First-principles data

PBE run on tetragonal scandium orthotantalate (space group I41md, no. 109) finished: effective mass of electrons = 0.90 m_0
PBEsol run on La3Pt3In2Ga (space group Amm2) finished: formation energy from the elements = -1.0 eV atom⁻¹
PBEsol+D3(BJ) run on Al3As2Sb (space group Imm2), (100) surface, 8.3 Å film finished: computed minimum vertical band gap = 1.249 eV
PBE+D3(BJ) run on rhombohedral diantimony triselenide, two-dimensional crystal, 1-layer finished: electron affinity (EA) = 4.8 eV; vs observed: Sb2Se3 (Pnma): electron affinity 4.15 eV
PBEsol run on GaInS3 (space group R-3) finished: mass density = 4.685 g/cm3, average nearest-neighbor distance ⟨dNN⟩ = 2.438 angstrom, a-axis lattice constant = 6.335 angstrom, unit-cell edge length c = 17.18 angstrom, mean bond length at the In site for 6-fold coordination = 2.628 angstrom
PBE+D3(BJ) run on trigonal Sn2SSeTe2 (space group P3m1, no. 156) finished: N(E) within ~0.4 eV of EF = 0.378 states/eV per atom
PBEsol run on L12 TaCo3 finished: N(E) within ~0.2 eV of EF = 0.956 states/eV per atom, average electron speed at the Fermi level = 2.623 10⁵ m/s
PBE+D3(BJ) run on monoclinic Si2SeS3 (space group Cm, no. 8) finished: effective mass of electrons = 0.89 m_0
PBE run on inverse perovskite Sr3SnO (remark: doubtful) finished: Voigt–Reuss–Hill shear modulus = 34.86 GPa, E_VRH = 82.82 GPa, C11 = 84.33 GPa, C12 = 24.16 GPa, C44 = 38.47 GPa, VRH Poisson's ratio = 0.188
PET-OMat-S (machine-learned potential) run on AuCuSb (space group Pmm2) (remark: without LO-TO splitting) finished: highest phonon wavenumber at q = 0 (without LO–TO splitting) = 161 1/cm
LDA run on hcp Ag (space group P63/mmc), (0001) surface, 11.8 Å film (remark: doubtful: it includes the strain energy of another functional's geometry) finished: specific surface energy = 1.2 J/m2; vs observed: Ag (Fm-3m): mean surface energy 1.1 J/m² (at the melting point)
PBE run on (100) orthorhombic ZrPtGe2 surface (space group Pmn21, no. 31), 8.2 Å slab finished: average nearest-neighbor distance ⟨dNN⟩ = 2.616 angstrom, z_max − z_min of the slab's atomic positions = 6.582 angstrom, shortest interatomic contact = 2.492 angstrom